Formula, Space group, Case, Method, Remark, Result
2H-YCuO2, P63/mmc, -4.5% biaxial strain in the (0001) plane, GW (G0W0@r2SCAN), -, calculated smallest direct gap 3.627 eV; 50th-percentile optical transition energy 7.997 eV
CSe2, Pnma, at 4 GPa, HSE06+D3, -, unit-cell parameter a 8.274 Å; unit-cell parameter b 6.140 Å; lattice parameter c 5.455 Å; crystal density 4.074 g/cc; average nearest-neighbor distance 1.684 Å; minimum first-shell coordination distance d_min of C 1.684 Å
ordered Sn0.2Si0.8C, R3m, -, GFN1-xTB (tight binding), -, bulk elastic modulus 200 GPa
CoAuIn, Imma, -, GGA-PBEsol, -, volume 18.0 A^3/atom
Mg3ZnSe2Te2, R3m, -, GGA-PBEsol, -, calculated smallest direct gap 1.269 eV
C1 Ga1 Nb1 Zr1, P-6m2, "ordered, space group P-6m2, 33% unlike pairs", PBEsol+DMFT, -, calculated band-gap energy 0.00 eV
Ba1 N2 O8 Si1, C2/m, -, r²SCAN, doubtful, harmonic mean of the directional hole effective masses 2.092 m0
Ba1 Cu3 O5 Sr1, C2/m, "ordered, space group C2/m, 100% unlike pairs", r2SCAN-L, doubtful: it includes the strain energy of another functional's geometry, total-energy difference E − E(ordered Amm2) 1.193 meV atom⁻¹
antifluorite Mg2C, -, under biaxial strain of -2.25% in the (001) plane, HSE, -, calculated smallest direct gap 2.655 eV; harmonic mean of the directional hole effective masses 0.643 m0; strain energy 13.32 meV atom⁻¹; mean in-plane stress σ_∥ (positive = tensile) -7.518 GPa
Ge2 Ni4 Si2 Ti3, Immm, under biaxial strain of +2% in the (001) plane, r²SCAN, -, unit-cell parameter a 3.805 Å; unit-cell parameter b 6.460 Å; lattice parameter c 12.16 Å; crystal density 6.443 g/cc; average nearest-neighbor distance 2.405 Å; minimum first-shell coordination distance d_min of Si 2.319 Å
FeCo2Sn, P4/mmm, -, GGA-PBEsol, -, volume 12.9 A^3/atom
Bi1 Sb1 W1, I4/mmm, +1.6% [001] uniaxial strain, vdW-DF-C09, -, calculated band-gap energy 0.00 eV